DFT results

At the ωB97M-V//PBE0-D3(BJ) level, the gas-phase reaction BH2(iBu) → BH3 + Me2C=CH2 (remark: not checked against measurements) shows a reaction enthalpy at 298 K of 123.1 kJ/mol, a Δ_rG (298 K, 1 bar) of 83 kJ/mol, a Δ_rG (500 K, 1 bar) of 55 kJ/mol and a Δ_rG (700 K, 1 bar) of 27 kJ/mol.

According to optB88-vdW//PBE0-D3(BJ), the gas-phase reaction Al(C2H5)Cl2 → Al(C2H5)Cl + Cl (remark: not checked against measurements) has a reaction enthalpy at 298 K of 473.2 kJ/mol.

According to ωB97M(2)//PBE0-D3(BJ), the gas-phase reaction In(iBu)Cl2 → InHCl2 + Me2C=CH2 (remark: not checked against measurements) has a reaction enthalpy at 298 K of 105.5 kJ/mol.

At the r2SCAN-D4//PBE0-D3(BJ) level, the gas-phase reaction TaF5 + H2O → TaF4(OH) + HF (remark: not checked against measurements) shows a reaction enthalpy at 298 K of 28.1 kJ/mol.

According to optB88-vdW//PBE0-D3(BJ), the gas-phase reaction SiI3OC(CH3)(CHC(CH3)(O)) → SiI2OC(CH3)(CHC(CH3)(O)) + I has a reaction enthalpy at 298 K of 141.3 kJ/mol.

At the r2SCAN-D4//ωB97X-D3(BJ) level, the homogeneous gas reaction MoF₆ + CH₃ → MoF₅ + CH₃F (abstraction route) (remark: the same calculation in ωB97M-V missed its lab check on transition metals' reaction enthalpies) shows an enthalpy of reaction at 298 K of -31.4 kJ/mol.

At the PW6B95-D3(BJ)//ωB97X-D3(BJ) level, the gas-phase addition MoO2F2 + HI → MoO(OH)F2I (remark: not checked against measurements) shows an enthalpy of reaction at 298 K of -25.4 kJ/mol.

At the PBE0-D3(BJ)//ωB97X-D3(BJ) level, the gas-phase protolysis NbCl5 + CH3OH → Nb(CH3O)Cl4 + HCl (remark: the same calculation in ωB97M-V missed its lab check on transition metals' reaction enthalpies) shows an enthalpy of reaction at 298 K of -34.5 kJ/mol.

At the CCSD(T)//ωB97X-D3(BJ) level, the gas-phase protolysis WOCl4 + HI → WOCl3I + HCl (remark: the same calculation in ωB97M-V missed its lab check on transition metals' reaction enthalpies) shows an enthalpy of reaction at 298 K of 3.3 kJ/mol.

According to PBE0-D3(BJ)//ωB97X-D3(BJ), the gas-phase oxidative addition Ir(CH2CHCH2)(CO)3 + SiH2Cl2 → Ir(CH2CHCH2)(SiH2Cl)Cl(CO)3 (remark: the same calculation in ωB97M-V missed its lab check on transition metals' reaction enthalpies) has an enthalpy of reaction at 298 K of 20.9 kJ/mol.

At the ωB97M-V//PBE0-D3(BJ) level, the gas-phase reaction Ti(NMe2)(OMe)3 → TiH(OMe)3 + MeN=CH2 (remark: not checked against measurements) shows a reaction enthalpy at 298 K of 178.1 kJ/mol, a Δ_rG (298 K, 1 bar) of 130 kJ/mol, a Δ_rG (500 K, 1 bar) of 95 kJ/mol and a Δ_rG (700 K, 1 bar) of 60 kJ/mol.

According to PW6B95-D3(BJ)//ωB97X-D3(BJ), the gas-phase silylation reaction HfF₄ + SiH₄ → Hf(SiH₃)F₃ + HF (remark: not checked against measurements) has an enthalpy of reaction at 298 K of 215.8 kJ/mol.

At the RPBE//PBE0-D3(BJ) level, the gas-phase reaction ZrCl4 → ZrCl3 + Cl (remark: not checked against measurements) shows a reaction enthalpy at 298 K of 454.7 kJ/mol.

At the PBE0-D3(BJ) level, the gas-phase reaction Rh(MeCp)(chd) + H2 → RhH(chd) + MeCpH (chd: 1,3-cyclohexadiene) (remark: not checked against measurements) shows a reaction enthalpy at 298 K of 235.7 kJ/mol and a reaction entropy change at 298 K, 1 bar of 81 J/(mol K).

At the PW6B95-D3(BJ)//ωB97X-D3(BJ) level, the homogeneous gas reaction HfCl₄ + SiH₂ → Hf(SiH₂Cl)Cl₃ (bond insertion) (remark: the same calculation in ωB97M-V missed its lab check on transition metals' reaction enthalpies; the bond is only partly broken in the product) shows an enthalpy of reaction at 298 K of -134.3 kJ/mol.

At the r2SCAN-D4//PBE0-D3(BJ) level, the gas-phase reaction SiH3(OtBu) → SiH2 + tBuOH (remark: not checked against measurements) shows a reaction enthalpy at 298 K of 328.0 kJ/mol.